Calculated properties

Crystal  Symmetry  System  Functional  Theoretical band gap E_g [eV]  experiment
CdS4TeZn4  I4/m, no. 87  -  DFT (PBEsol)  0.00  -
C26H16O2  P21/c, no. 14  -  r2SCAN+D4  2.01  -
CaCl8MgSr2  Immm, no. 71  -  HSEsol  5.97  -
MnNb6Tl  Pm-3, no. 200  -  HSE06 hybrid DFT  0.00  -
SnSrZn  P-6m2, no. 187  -  r2SCAN meta-GGA  0.00  -
PtTe4Ti  P2/m, no. 10  P = 1.5 GPa  HSE06 hybrid DFT  0.00  -
GeSiTi  Amm2, no. 38  +1.5% equibiaxial strain in (010)  MGGAC  0.00  -
C6H8N2Se2  P21/c  -  HLE17  0.00  -
As2SSe2  R-3m, no. 166  +1.2% [11-20] uniaxial strain  vdW-DF-C09  0.41  unstrained As2SSe2 (amorphous): optical gap 1.62 eV (298 K, photon energy where absorption coefficient is about 8 cm-1, optical transmission)
As2CuK5  R-3m, no. 166  -  HSE06 hybrid DFT  1.30  -
Li2BaAsP  I4mm  -  SCAN0  1.75  -
H2LuO2S2Y  Pm, no. 6  -1.2% equibiaxial strain in (001)  HSE06 hybrid DFT  3.66  -